## BaSrMgS3 [Pnma]
r2SCAN+rVV10 results
highest phonon frequency ω_max: 404 cm⁻¹
highest zone-centre LO frequency: 404 cm⁻¹
DOS-weighted average phonon frequency ωav: 184 cm⁻¹
θD (from mean phonon frequency): 353 K
largest phonon band gap: 19 cm⁻¹
zero-point energy: 34.2 meV atom⁻¹

## Mg2CdTeSe2 [Cmc2_1]
r2SCAN+rVV10 results
highest phonon frequency ω_max: 318 cm⁻¹
highest zone-centre LO frequency: 318 cm⁻¹
DOS-weighted average phonon frequency ωav: 160 cm⁻¹
θD (from mean phonon frequency): 306 K
largest phonon band gap: 63 cm⁻¹
zero-point energy: 29.7 meV atom⁻¹

## ZnMn2GaO6 [P1]
r2SCAN+U results
remark: may be too low, without LO-TO splitting
highest phonon frequency ω_max: 680 cm⁻¹

## YPtP [P-6m2]
DFT-r2SCAN results
highest phonon frequency ω_max: 377 cm⁻¹
DOS-weighted average phonon frequency ωav: 169 cm⁻¹
θD (from mean phonon frequency): 324 K
largest phonon band gap: 102 cm⁻¹
zero-point energy: 31.4 meV atom⁻¹
specific heat at constant volume at 298 K: 0.221 J g⁻¹ K⁻¹

## awaruite (FeNi3)
DFT-r2SCAN results
highest phonon frequency ω_max: 308 cm⁻¹
DOS-weighted average phonon frequency ωav: 212 cm⁻¹
θD (from mean phonon frequency): 407 K
largest phonon band gap: 0 cm⁻¹
zero-point energy: 39.4 meV atom⁻¹
specific heat at constant volume at 298 K: 0.393 J g⁻¹ K⁻¹
expt.: FeNi3 (phase not stated): Debye temperature = 400 K (calorimetric, approximate value, specific heat)

## HfW2O8 [P213]
DFT-r2SCAN results
highest phonon frequency ω_max: 1046 cm⁻¹
DOS-weighted average phonon frequency ωav: 379 cm⁻¹
θD (from mean phonon frequency): 727 K
largest phonon band gap: 356 cm⁻¹
zero-point energy: 70.5 meV atom⁻¹
specific heat at constant volume at 298 K: 0.303 J g⁻¹ K⁻¹

## Sr4SnTe5 [I4]
r2SCAN+rVV10 results
highest phonon frequency ω_max: 163 cm⁻¹
highest zone-centre LO frequency: 163 cm⁻¹
DOS-weighted average phonon frequency ωav: 94 cm⁻¹
θD (from mean phonon frequency): 180 K
largest phonon band gap: 0 cm⁻¹
zero-point energy: 17.4 meV atom⁻¹

## barium nitridoborate (Ba3B2N4) [P2_12_12_1]
DFT-r2SCAN results
highest phonon frequency ω_max: 1749 cm⁻¹
highest zone-centre LO frequency: 1749 cm⁻¹
DOS-weighted average phonon frequency ωav: 404 cm⁻¹
θD (from mean phonon frequency): 774 K
largest phonon band gap: 624 cm⁻¹
zero-point energy: 75.0 meV atom⁻¹

## Rb2PtH4 [P4_2/mnm]
DFT-r2SCAN results
highest phonon frequency ω_max: 2074 cm⁻¹
DOS-weighted average phonon frequency ωav: 648 cm⁻¹
θD (from mean phonon frequency): 1243 K
largest phonon band gap: 769 cm⁻¹
zero-point energy: 120.5 meV atom⁻¹
specific heat at constant volume at 298 K: 0.282 J g⁻¹ K⁻¹

## terbium oxyhydroxide (TbO(OH)) [P2_1/m]
DFT-r2SCAN results
highest phonon frequency ω_max: 3813 cm⁻¹
highest zone-centre LO frequency: 3813 cm⁻¹
DOS-weighted average phonon frequency ωav: 631 cm⁻¹
θD (from mean phonon frequency): 1210 K
largest phonon band gap: 2988 cm⁻¹
zero-point energy: 117.3 meV atom⁻¹

## MgGe(PO4)2 [C2/m]
DFT-r2SCAN results
highest phonon frequency ω_max: 1286 cm⁻¹
highest zone-centre LO frequency: 1286 cm⁻¹
DOS-weighted average phonon frequency ωav: 521 cm⁻¹
θD (from mean phonon frequency): 1000 K
largest phonon band gap: 161 cm⁻¹
zero-point energy: 97.0 meV atom⁻¹

## CaRh2B2 [Fddd]
DFT-r2SCAN results
highest phonon frequency ω_max: 796 cm⁻¹
DOS-weighted average phonon frequency ωav: 312 cm⁻¹
θD (from mean phonon frequency): 598 K
largest phonon band gap: 89 cm⁻¹
zero-point energy: 58.0 meV atom⁻¹
specific heat at constant volume at 298 K: 0.376 J g⁻¹ K⁻¹